Calculated properties

Calculations on a Ga atom (bonded to 5 O; to 6 O without the defect; 2.33 Å from the defect) at an O vacancy holding one H (charge -1; as H on metal; the missing O was bonded to 2 In, 1 Ga and 1 Zn; nearest metals In at 1.3 Å, In at 2.1 Å, Ga at 2.3 Å, Zn at 2.7 Å and Ga at 3.4 Å) in amorphous InGaZnO4 quenched at 3 K/ps with HSE06 on r²SCAN geometries (remark: such values missed their lab check; a learned potential made the glass; metals trap two of the electrons, and in HSE06 such forms are almost never as stable as charge +1) yield a quadrupole coupling C_Q of ⁷¹Ga of -11.5 MHz.